Within r²SCAN, PtNi3CuAl3 (P4mm) is found to have a unit-cell edge length a of 2.885 Å and a c-axis lattice parameter of 11.67 Å. Within r²SCAN+rVV10, Mg2MnI4Br2 (C2/m, #12) is found to have a GH of 10.20 GPa, a Hill-averaged Young's modulus of 25.80 GPa, a highest spin magnetic moment among all atomic sites of 4.603 Bohr magnetons, a mixing enthalpy with respect to P-31m Mg2MnI6 and P-31m Mg2MnBr6 of 8.821 meV per atom and a VRH Poisson's ratio of 0.265. Within MS1, a N_i^{0} center in Au5SiSb (P4/mmm, #123) (28-atom cell) is found to have a N(E) within ~0.4 eV of EF of 0.291 states/eV per atom. Within PBEsol, a (0 1 0)-oriented In4NP2As surface (Cm, #8) (6.0 Å film) is found to have a surface energy σ of 0.7 J/m2. Within r²SCAN+rVV10, a Co_As center (6-fold site) in monoclinic arsenic telluride (1 in 12) is found to have a unit-cell edge length a of 14.56 Å, a cell parameter along the b axis of 3.986 Å, a c-axis lattice parameter of 9.951 Å, a doped-site bond distance d_avg, averaged over the 6 nearest neighbours of 2.599 Å and a per-atom volume change ΔV/V0 of -2.184 %. Mn2Ni12AlCd (I4/mmm, #139) was studied in r²SCAN, where its E_f equals -0.2 eV atom⁻¹. P substituting for O in Sn2CN2O (Pccn) (1 in 8) was studied in PBEsol, where its substitution energy E_sub equals 4.9 eV. A Zr_Re^{0} center in ZrReSe4 (P-1, #2) (36-atom cell) was studied in HSE06+D3(BJ), where its N(E) within ~0.4 eV of EF equals 0.259 states/eV per atom. Within HSE06, a Va_Mo^{0} center (site 1 of 4) in Nb3Mo13 (Pm-3m, #221) (32-atom cell, Mo-rich) (remark: doubtful: it includes the strain energy of another functional's geometry) is found to have a formation enthalpy of 4.5 eV. The (0001) surface of BeO (P63/m) (6.9 Å film) was studied in TASK, where its ionization potential equals 7.7 eV. An In_Mg center in MgGa (Cmcm, #63) (1 in 12) was studied in mBEEF, where its N(E) within ~0.4 eV of EF equals 0.278 states/eV per atom. a (1 0 0)-oriented Pd5Au surface (C2/m, #12) (9.0 Å film) was studied in AM05, where its N(E) within ~0.2 eV of EF equals 1.969 states/eV per atom.